First-principles data

silicon dangling bond back-bonded to three silicon atoms near the interface of Si2N2O with Si(001), 1.0 Å into the Si from interface 2, total charge +1, reaction: Si-H → bare Si + H in a nearby bond by hybrid DFT (HSE06) (remark: one path at one site in one model; this method missed its lab check) -> energy of the transition state relative to the neutral passivated site alone and a hole at the valence edge of Si 2.07 eV
C [Fd-3m], As on C's site next to Mg on C's site, in its lowest form at each charge by hybrid DFT (HSE06) -> lowest eigenvalue of the elastic dipole tensor in charge state -1, with the Fermi level at the VBM (positive for lattice expansion) 37.0 eV, P2 (principal elastic dipole components ordered P1 ≤ P2 ≤ P3, positive = expansive), q = -1, EF = E_VBM 68.2 eV, largest eigenvalue of the defect force-dipole tensor at charge -1, with the Fermi level at the valence band edge (positive when the defect expands the lattice) 68.2 eV
boron carbide [Cm], chlorine interstitial (Cl_{i}) by DD-RSH-CAM (remark: this charge state isn't settled) -> nearest-neighbour distance dNN of Cl (neighbour: B), charge +1 1.64 Å, nearest-neighbour distance dNN of Cl (neighbour: B), charge -2 1.71 Å, nearest-neighbour distance dNN of Cl (neighbour: B), charge -3 1.67 Å
amorphous indium gallium zinc oxide with an atomic ratio of In:Ga:Zn = 1:2:1, O vacancy (charge +1; the missing O was bonded to 1 In and 2 Ga; nearest metals Ga at 1.8 Å, Ga at 2.3 Å, In at 3.3 Å, In at 3.3 Å and Ga at 3.5 Å) by DFT (r2SCAN) (remark: not checked against measurements; a learned potential made the glass; this form is never the stable one in HSE06) -> standard deviation of the full EPR spectrum due to In, Ga and H hyperfine splittings 142.6 mT, standard deviation σ of the entire In, Ga and H hyperfine pattern in ESR after removing the nucleus with the largest contribution 7.3 mT, spin delocalization (participation ratio, fraction of the ~170-atom cell) 0.020